Computed values

Q: What does r2SCAN give for the (001) surface of FeB-type MnB [Pnma] (8.1 Å film)?
A: The density of states within about 0.2 eV of the Fermi level is 0.498 states/eV per atom, the spin polarisation near the Fermi level is -1.14 % and the largest spin moment on one atom is 3.147 μB.

Q: What does r2SCAN give for the (11$\bar{2}$0) face of Al$_2$AsBi [No. 160] (6.4 Å thick film)?
A: The work function is 4.9 eV.